With r²SCAN, we obtain for LaPdSbH (P3m1, trigonal) a ρλ along the worst axis of 38.8 ×10⁻¹⁶ Ω m².

With r²SCAN, we obtain for La2Sc2Si2O (I4/mmm, tetragonal) a ρλ along the worst axis of 53.1 ×10⁻¹⁶ Ω m² and a degree of transport spin polarisation of 34 %.

Calculations on ordered ScIn0.75Al0.25 (P4/mmm, tetragonal) with r²SCAN yield a ρλ along the worst axis of 23.1 ×10⁻¹⁶ Ω m².

With r²SCAN, we obtain for Sr2PdAg2 (C2/m, monoclinic) a ρλ along the worst axis of 31.6 ×10⁻¹⁶ Ω m².

With r²SCAN, we obtain for Ca6Pd2Si (P-62m, hexagonal) a ρλ along the worst axis of 30.3 ×10⁻¹⁶ Ω m².

Calculations on Hf3Ir5 (Cmmm, orthorhombic) with r²SCAN yield a ρλ along the worst axis of 19.1 ×10⁻¹⁶ Ω m².

Calculations on Fe3Ni12Ga (P4/mmm, tetragonal) with r²SCAN yield a ρλ along the worst axis of 13.5 ×10⁻¹⁶ Ω m² and a degree of transport spin polarisation of 68 %.

With r²SCAN, we obtain for HfTa3C2 (P-3m1, trigonal) a ρλ along the worst axis of 25.4 ×10⁻¹⁶ Ω m².

Calculations on Rh2VGe (I4/mmm, tetragonal) with r²SCAN yield a ρλ along the worst axis of 33.4 ×10⁻¹⁶ Ω m² and a degree of transport spin polarisation of -14 %.

With r²SCAN, we obtain for Sr2Pt2Ga (C2/c, monoclinic) a ρλ along the worst axis of 74.4 ×10⁻¹⁶ Ω m².

With r²SCAN, we obtain for AlB2-type CaSi2 (P6/mmm, hexagonal) a ρλ along the worst axis of 26.0 ×10⁻¹⁶ Ω m².

With r2SCAN+rVV10, we obtain for NiPdNbTe3 (P21/m, monoclinic) a ρλ along the worst axis of 155 ×10⁻¹⁶ Ω m².